YSn3 (Pm-3m), (111) surface, 8.0 Å film by LDA => surface energy 0.56 J/m²
SiGe (P2/m), Bi substituting for Ge (next to 1 Ge and 3 Si), 1 in 12 by PBE => lattice constant a 6.953 Å, lattice constant b 4.011 Å, lattice constant c 9.799 Å, mean distance from the doped site to its 4 nearest neighbours 2.690 Å, change in volume per atom 3.101 %
monoclinic barium hafnium zirconium sulfide (Ba₂HfZrS₆) (P2₁/c) by rev-vdW-DF2 (remark: doubtful: it includes the strain energy of another functional's geometry) => energy of mixing from BaZrS3 and BaHfS3 in the Pnma structure -0.577 meV/atom
6H-zinc selenide by PBE => calculated widest gap near the Fermi level 1.378 eV, calculated gap between filled and empty levels 1.378 eV; vs experiment: ZnSe (F-43m): band gap = 2.71 eV (298 K)